Simulation summary

MgYAu2 (space group P4/mmm), (110) surface, 9.6 Å film | r²SCAN | mean distance to the nearest neighbour: 2.880 Å | distance between the film's outermost nuclei: 7.607 Å | shortest distance between two atoms: 2.813 Å
Y3PSb2 (space group I4/mmm), (001) surface, 8.9 Å film | r²SCAN | mean distance to the nearest neighbour: 2.893 Å | distance between the film's outermost nuclei: 6.231 Å | shortest distance between two atoms: 2.742 Å
Mg2ZnO3 (space group Cmmm), (010) surface, 19.1 Å film | HSE | mean distance to the nearest neighbour: 2.104 Å | distance between the film's outermost nuclei: 16.95 Å | shortest distance between two atoms: 2.086 Å
InAl3N2P2 (space group P3m1), (11-20) surface, 5.3 Å film | GGA-PBEsol | mean distance to the nearest neighbour: 2.025 Å | distance between the film's outermost nuclei: 4.628 Å | shortest distance between two atoms: 1.815 Å
(112̄0)-oriented calcium hafnium oxide surface (space group R3̄, No. 148), 8.3-Å-thick slab | HSE | mean distance to the nearest neighbour: 2.062 Å | distance between the film's outermost nuclei: 7.356 Å | shortest distance between two atoms: 1.960 Å
(112̄0)-oriented C₄MoTi₂Zr surface (space group R3m, No. 160), 7.8-Å-thick slab | r²SCAN | mean distance to the nearest neighbour: 2.074 Å | distance between the film's outermost nuclei: 6.444 Å | shortest distance between two atoms: 1.917 Å
(101̄1)-oriented Ga₈GePt₆ surface (space group R3̄, No. 148), 11.8-Å-thick slab | r²SCAN | mean distance to the nearest neighbour: 2.478 Å | distance between the film's outermost nuclei: 11.17 Å | shortest distance between two atoms: 2.455 Å
(100)-oriented BaGe₃Pt surface (space group I4mm, No. 107), 4.6-Å-thick slab | r²SCAN | mean distance to the nearest neighbour: 2.683 Å | distance between the film's outermost nuclei: 2.986 Å | shortest distance between two atoms: 2.454 Å
(010)-oriented Co₂La₂Mg surface (space group Immm, No. 71), 5.7-Å-thick slab | r²SCAN | mean distance to the nearest neighbour: 2.493 Å | distance between the film's outermost nuclei: 3.443 Å | shortest distance between two atoms: 2.173 Å
(101)-oriented TeTi₂ surface (space group I4/mmm, No. 139), 13.0-Å-thick slab | r²SCAN | mean distance to the nearest neighbour: 2.795 Å | distance between the film's outermost nuclei: 11.43 Å | shortest distance between two atoms: 2.693 Å
(112̄0)-oriented Ge₄Pd₂Pt surface (space group R3̄m, No. 166), 5.9-Å-thick slab | r²SCAN | mean distance to the nearest neighbour: 2.476 Å | distance between the film's outermost nuclei: 4.194 Å | shortest distance between two atoms: 2.446 Å
Sc2RhPd (space group P4/mmm), (110) surface, 4.5 Å film | r²SCAN | mean distance to the nearest neighbour: 2.652 Å | distance between the film's outermost nuclei: 2.340 Å | shortest distance between two atoms: 2.627 Å
MgCdZn2Te4 (space group P3m1), (11-20) surface, 8.8 Å film | HSE | mean distance to the nearest neighbour: 2.670 Å | distance between the film's outermost nuclei: 7.486 Å | shortest distance between two atoms: 2.581 Å
(111)-oriented cobalt metal surface (space group Fm3̄m, No. 225), 4.0-Å-thick slab | GGA-PBEsol | mean distance to the nearest neighbour: 2.359 Å | distance between the film's outermost nuclei: 1.890 Å | shortest distance between two atoms: 2.359 Å
(112̄0)-oriented BiBr₆CsSr surface (space group P312, No. 149), 11.5-Å-thick slab | GGA-PBEsol | mean distance to the nearest neighbour: 2.901 Å | distance between the film's outermost nuclei: 10.85 Å | shortest distance between two atoms: 2.675 Å
(112̄0)-oriented rh-diindium trioxide surface, 8.3-Å-thick slab | HSE | mean distance to the nearest neighbour: 2.084 Å | distance between the film's outermost nuclei: 7.619 Å | shortest distance between two atoms: 2.002 Å
PdCuAsO (space group P4/nmm), (100) surface, 5.8 Å film | r²SCAN | mean distance to the nearest neighbour: 2.152 Å | distance between the film's outermost nuclei: 4.468 Å | shortest distance between two atoms: 1.853 Å
(101̄0)-oriented Ba₂F₆Mg surface (space group P3̄m1, No. 164), 9.9-Å-thick slab | HSE | mean distance to the nearest neighbour: 2.150 Å | distance between the film's outermost nuclei: 8.430 Å | shortest distance between two atoms: 1.931 Å
Ba2NiF6 (space group P-3m1), (10-10) surface, 9.9 Å film | HSE | mean distance to the nearest neighbour: 2.167 Å | distance between the film's outermost nuclei: 8.500 Å | shortest distance between two atoms: 1.954 Å
(001)-oriented indium orthoniobate surface (space group P2/c, No. 13), 7.7-Å-thick slab | GGA-PBEsol | mean distance to the nearest neighbour: 1.920 Å | distance between the film's outermost nuclei: 6.813 Å | shortest distance between two atoms: 1.794 Å
(0001)-oriented S₂Sc₃ surface (space group R3̄c, No. 167), 11.7-Å-thick slab | r²SCAN | mean distance to the nearest neighbour: 2.496 Å | distance between the film's outermost nuclei: 11.62 Å | shortest distance between two atoms: 2.485 Å
(010)-oriented CoSiTi surface (space group P2₁/m, No. 11), 3.6-Å-thick slab | GGA-PBEsol | mean distance to the nearest neighbour: 2.275 Å | distance between the film's outermost nuclei: 2.636 Å | shortest distance between two atoms: 2.193 Å
(110)-oriented CaPd₅Sc₄ surface (space group P4/mmm, No. 123), 7.0-Å-thick slab | r²SCAN | mean distance to the nearest neighbour: 2.752 Å | distance between the film's outermost nuclei: 5.290 Å | shortest distance between two atoms: 2.615 Å
HfS₂Se₂Ti (space group Pm, No. 6), free-standing 2D crystal, 3-layer | r2SCAN+D3(BJ) | mean distance to the nearest neighbour: 2.499 Å | height between the outermost atoms: 14.97 Å | mean spacing of the layers: 5.988 Å